Calculated properties

compound; case; theory; remark; result
a 6-atom In cluster on bare monoclinic HfO2(-111); lowest form found, unreacted with the surface; DFT-PBEsol; "the same calculation in r2SCAN+rVV10 missed its lab check; a larger cell may hold a lower, longer shape; the flat form isn't level"; "energy gain per atom on clustering of isolated adatoms (positive if clustering is favourable) 0.67 eV; single-atom removal energy, referenced to an isolated adatom on the surface 0.89 eV; mean adsorption energy per atom relative to free atoms (positive = exothermic) 2.08 eV; binding energy relative to separate adsorbed clusters of 4 and 2 atoms (positive if bound) 1.25 eV; binding energy relative to separate adsorbed clusters of 3 and 3 atoms (positive if bound) 1.25 eV"
atomic O adsorbed on hydroxylated monoclinic ZrO2(001), with 7.5 bridging OH per nm²; coverage 0.93 per nm²; r2SCAN+rVV10; a bond of the surface opens; "deformation energy of the surface 1.96 eV; interaction energy between the deformed adsorbate and the deformed surface -4.27 eV; adsorption energy contribution from nonlocal vdW correlation -0.12 eV; ΔZPVE upon adsorption 0.09 eV; maximum harmonic frequency of the adsorbate 937 1/cm"
one N atom replacing one O atom in amorphous In-Ga-Zn oxide (In:Ga:Zn atomic ratio 1:4:1); -; DFT (r2SCAN); "a learned potential made the glass; not checked against measurements, and a related check on crystals missed"; "site-to-site standard deviation of the +1/-1 thermodynamic transition level 0.24 eV; site-to-site standard deviation of the charge transition level ε(+1/-1) relative to the VBM 0.18 eV"
the reaction MoOCl4(g) → Mo(s) + 2 Cl2(g) + 1/2 O2(g); -; rev-vdW-DF2; this method missed its lab check, putting depositions too far uphill; "electronic contribution to the reaction energy 6.66 eV; free energy change of the reaction at 200 °C, 1 bar of each gas 5.67 eV; free energy change of the reaction at 300 °C, 1 bar of each gas 5.48 eV; free energy change of the reaction at 400 °C, 1 bar of each gas 5.29 eV"